{"compound": "underdense amorphous InGaZnO4 of density 4.75 g/cm³", "system": "O atom (neighbours Ga at 1.88 Å (which has 4 O), Ga at 1.91 Å (4 O), In at 2.29 Å (5 O); 2.28 Å from the defect) at an O vacancy (charge +2; the missing O was bonded to 2 In and 1 Ga; nearest metals In at 1.9 Å, In at 2.5 Å, Ga at 2.7 Å, Ga at 3.4 Å and In at 3.8 Å)", "method": "HSE06 on r2SCAN geometries", "remark": "such values missed their lab check; a learned potential made the glass", "oxygen-17 quadrupolar coupling C_Q [MHz]": 6.92, "asymmetry parameter η of the electric field gradient tensor": 0.55}